Calculated properties

compound	space group	case	method	calculated energy band gap [eV]	expt.
CuIr2P2I2	F-43m	-	DFT-PBEsol	0.00	-
rhombohedral BaTiO3	-	biaxially strained by -1.5% in the (0001) plane	GW (G₀W₀@PBE)	3.74	BaTiO3 (P4mm): band gap 3.2 eV (undoped)